{"formula": "clean Cu(100) surface", "case": "surface Cu atom (bonded to 8 Cu, and to Cl of the adsorbate; 0.1 Å above the adsorbate-free surface's top heavy atom) beside intact adsorbed MoO2Cl2, coverage 0.99 per nm²", "xc": "PBEsol ΔSCF on r2SCAN+rVV10 geometries", "remark": "its lab check passed, but had no case like this; at best metastable, as a reacted form is lower", "BE(Cu 2p3/2) relative to the Fermi edge with single-line experimental calibration [eV]": 932.50, "XPS chemical shift of Cu 2p3/2 from the substrate component [eV]": -0.31}